{"formula": "orthorhombic SiO₂ (silicon(IV) oxide)", "sg": "#33", "case": "(100) slab, film 5.1 angstroms in thickness", "xc": "DFT (PBEsol)", "surface energy per unit area [J m-2]": 0.70, "observed": "SiO2 (amorphous): mean surface energy 0.259 J/m² (296 K, surface enthalpy, dried precipitated silica gel, heat of solution calorimetry)"}
{"formula": "Hf3ZrSe8", "sg": "P2/m", "case": "sheet, 1 layer", "xc": "PET-OMAD-S+D3(BJ) (machine-learned potential)", "cleavage energy Ecl [J m-2]": 0.72}
{"formula": "tetragonal MnAl₂Te₄", "sg": "#121", "case": "Pb incorporated on the Al sublattice, 1/8 substitution", "xc": "HSE06 hybrid DFT", "remark": "doubtful", "largest on-site spin moment [μB]": 4.445}
{"formula": "ZnO (zinc monoxide)", "case": "(110) film, ca. 10 Å thick, outermost zinc exchanged for nickel", "xc": "DFT (PBE)", "ionization energy [eV]": 5.13}
{"formula": "tetragonal LaSiGeNbO₈", "sg": "#119", "xc": "MACE-MPA-0 (machine-learned potential)", "compression modulus [GPa]": 146}
{"formula": "triclinic Sb₄Te₅Se", "sg": "#1", "case": "neutral interstitial Te, 30-atom host supercell", "xc": "DFT-LDA", "calculated HOMO-LUMO energy gap ΔEHL [eV]": 0.000}
{"formula": "orthorhombic platinum monogermanide", "xc": "DFT (PBE)", "D(E) averaged from about 0.2 eV below to about 0.2 eV above EF [states/eV per atom]": 0.268}
{"formula": "CuI", "sg": "P3m1", "case": "sheet, 2 layers", "xc": "r2SCAN+D3(BJ)", "ionization energy [eV]": 4.91, "observed": "CuI (F-43m): ionisation energy 6 eV (photoemission threshold)"}
{"formula": "tetragonal GaNO₄", "sg": "#82", "case": "(100) slab, film 9.1 angstroms in thickness", "xc": "SevenNet-0 (machine-learned potential)", "surface energy per unit area [J m-2]": -0.70}
{"formula": "tetragonal AgAl", "sg": "#141", "case": "(001) slab, film 12.5 angstroms in thickness", "xc": "EAM (force field)", "surface energy per unit area [J m-2]": 1.00}
{"formula": "wurtzite magnesium monoxide", "xc": "HSE03", "calculated direct band gap [eV]": 4.835, "observed": "MgO (rocksalt, Fm-3m): band gap 7.77 eV (300 K)"}
{"formula": "rhombohedral TiSSe", "sg": "#160", "case": "sheet, number of layers: 3", "xc": "DFT-LDA", "remark": "doubtful", "ionization energy [eV]": 6.21}
{"formula": "InGaAlAs3", "sg": "P3m1", "case": "(11-20) surface, 6.2 Å film", "xc": "r2SCAN meta-GGA", "CBM depth below vacuum [eV]": 4.69}
{"formula": "wurtzite cadmium(II) telluride", "case": "(101̄0) slab, film 8.1 angstroms in thickness", "xc": "DFT (PBE)", "mean NN distance [Å]": 2.795, "geometric slab thickness excluding atomic radii [Å]": 5.981, "shortest interatomic distance d_min [Å]": 2.749}
{"formula": "cubic AlSb (aluminium antimonide)", "sg": "#216", "case": "(110) slab, film 8.7 angstroms in thickness", "xc": "PBEsol+D3", "surface energy per unit area [J m-2]": 0.76}
{"formula": "Cd (elemental cadmium)", "case": "(111) film, ca. 13 Å thick, outermost cadmium exchanged for antimony", "xc": "DFT (PBE)", "calculated energy band gap [eV]": 0.00}
{"formula": "hexagonal zinc monosulfide", "case": "Cd incorporated on the Zn sublattice, 1/18 substitution", "xc": "DFT-LDA", "remark": "doubtful: it includes the strain energy of another functional's geometry", "substitution energy [eV]": 0.58}
{"formula": "orthorhombic VNbO₄", "sg": "#44", "case": "F incorporated on the O sublattice (next to 1 Nb and 2 V), with 25% fluorine", "xc": "DFT (PBEsol)", "remark": "doubtful: the average over energy may be far from the value at the Fermi level itself, and can even change the other way", "D(E) averaged from about 0.4 eV below to about 0.4 eV above EF [states/eV per atom]": 0.289, "spin polarisation near the Fermi level [%]": 33.94}
{"formula": "triclinic TaNb₃P₄", "sg": "#1", "xc": "DFT (PBEsol)", "calculated HOMO-LUMO energy gap ΔEHL [eV]": 0.000}
{"formula": "rhombohedral GeSiCSn", "sg": "#160", "xc": "SevenNet-0 (machine-learned potential)", "ΔEf [eV per atom]": 0.40}
{"formula": "rhombohedral AlGa₃As₃P", "sg": "#160", "xc": "DFT (PBE)", "volume [A^3/atom]": 23.2}
{"formula": "Zn2HfSnO6", "sg": "Cm", "xc": "DFT (PBE)", "remark": "doubtful", "hole effective mass mh* harmonically averaged over directions [mₑ]": 2.829}
{"formula": "hexagonal TaMo₃S₈", "sg": "#187", "case": "neutral H interstitial, relative to the pure elements, supercell of 36 atoms", "xc": "vdW-DF-cx", "remark": "doubtful: it includes the strain energy of another functional's geometry", "ΔEf [eV]": 1.24}
{"formula": "trigonal HfSiC₂", "sg": "#156", "case": "(112̄0) slab, film 5.0 angstroms in thickness", "xc": "PW91", "remark": "doubtful: it includes the strain energy of another functional's geometry", "surface energy per unit area [J m-2]": 1.65}
{"formula": "orthorhombic CsCNS", "sg": "#62", "case": "(100) slab, film 7.9 angstroms in thickness", "xc": "DFT (PBE)", "ionization energy [eV]": 5.20}
{"formula": "face-centered cubic elemental rhodium", "case": "(001) slab, film 11.5 angstroms in thickness", "xc": "DFT (PBE)", "D(E) averaged from about 0.2 eV below to about 0.2 eV above EF [states/eV per atom]": 1.523}
{"formula": "tetragonal KH₂N", "sg": "#138", "case": "(100) slab, film 7.4 angstroms in thickness", "xc": "r2SCAN meta-GGA", "surface energy per unit area [J m-2]": 0.16}
{"formula": "tetragonal RhTaO₄", "sg": "#109", "case": "(110) slab, film 7.1 angstroms in thickness", "xc": "DFT (PBEsol)", "surface energy per unit area [J m-2]": 1.48}
{"formula": "hexagonal LaCl3", "sg": "P63/m", "case": "(0001) surface, 4.4 Å film", "xc": "SevenNet-0 (machine-learned potential)", "surface energy per unit area [J m-2]": 0.07}
{"formula": "rhombohedral InGaNAs", "sg": "#160", "case": "neutral Ga antisite on the In site, 28-atom host supercell", "xc": "DFT (PBE)", "average outward displacement of the defect's nearest neighbors [Å]": -0.168, "maximum displacement of a host atom from its unrelaxed position [Å]": 0.169}
{"formula": "orthorhombic LiCa₂Mg₂B₃N₆", "sg": "#69", "xc": "r2SCAN meta-GGA", "calculated energy band gap [eV]": 2.55}
{"formula": "monoclinic WSSe", "sg": "#8", "case": "sheet, 1 ML", "xc": "DFT-LDA", "remark": "doubtful", "CBM depth below vacuum [eV]": 3.95}